Compound	Symmetry	Functional	Result
Y6AuSe5	C2/m	r2SCAN	electrons per atom (filled shells, Y 4d) 2.2; electrons per atom (filled shells, Au 5d) 9.4; band centre from the Fermi level (filled shells, Au 5d) -5.42 eV; electrons per atom (filled shells, Se 4p) 4.6; band centre from the Fermi level (filled shells, Se 4p) -4.92 eV
KInPuCl5	P-1	r2SCAN+rVV10	net moment 0.6 μB per atom
BaZrBr6	C2/m	r2SCAN+rVV10	mean Bader charge (Ba) 1.62 e; mean Bader charge (Zr) 2.28 e; mean Bader charge (Br) -0.65 e
Cd2NiPaO6	C2/m	r2SCAN+U	electron density of states mass 2.7 m_e; effective density of conduction states at 300 K 1.1e+20 per cm³; distance to the next conduction band of its spin 1.55 eV; distance to the conduction bottom of the other spin 1.35 eV; hole mass 1.1 m_e; hole density of states mass 1.1 m_e
Mg2CoH5	P4/nmm	r2SCAN	bulk modulus 76 GPa
LaSi2P6	Cmc21	r2SCAN with spin–orbit coupling	valence spin splitting 2 meV; conduction spin splitting 15 meV
FeGeSi30	P1	r2SCAN	gap slope with pressure -2.9 meV/GPa; computed gap slope with log volume 0.28 eV; hydrostatic bulk modulus 96.0 GPa
Y2Ru2Zn2C	C2/m	r2SCAN	states at the Fermi level 0.51 per eV per atom